Simulation summary

At the r2SCAN meta-GGA level, tetragonal LuRu₂Si₂(100) (No. 139) (film 8.3 angstroms in thickness) shows an average DOS within approximately ±0.2 eV of the Fermi level of 0.598 states/eV per atom.

At the DFT (PBEsol) level, cubic CoNi(001) (No. 227) (film 6.9 angstroms in thickness) shows an average DOS within approximately ±0.2 eV of the Fermi level of 1.280 states/eV per atom, a spin polarization P close to the Fermi level of -71.63 % and a largest local magnetic moment (spin contribution) of 1.901 μ_B.

At the DFT (PBEsol) level, orthorhombic CaHfPt₂(010) (No. 38) (film 5.1 angstroms in thickness) shows an average DOS within approximately ±0.2 eV of the Fermi level of 0.568 states/eV per atom.

According to DFT (PBEsol), orthorhombic PtRu₃(100) (No. 44) (film 6.8 angstroms in thickness) has an average DOS within approximately ±0.2 eV of the Fermi level of 1.312 states/eV per atom.

At the AM05 level, cubic Au₂CaCd(110) (No. 225) (film 7.3 angstroms in thickness) (remark: doubtful) shows an average DOS within approximately ±0.2 eV of the Fermi level of 0.423 states/eV per atom.

According to rSCAN, trigonal AlN₂W(112̄0) (No. 156) (film 7.4 angstroms in thickness) has an average DOS within approximately ±0.2 eV of the Fermi level of 0.141 states/eV per atom.

According to WC, tetragonal Au₃Pd(100) (No. 139) (film 4.1 angstroms in thickness) has an average DOS within approximately ±0.2 eV of the Fermi level of 0.472 states/eV per atom.

According to DFT (PBEsol), trigonal C₃Hf₂Ti (No. 164) has an average DOS within approximately ±0.2 eV of the Fermi level of 0.147 states/eV per atom, a Voigt–Reuss–Hill shear modulus of 187.8 GPa, an isotropic Young's modulus in the Voigt–Reuss–Hill (VRH) scheme of 454.8 GPa, a stiffness matrix element C11 of 506.1 GPa, a stiffness matrix element C12 of 133.4 GPa and a stiffness matrix element C13 of 149.2 GPa.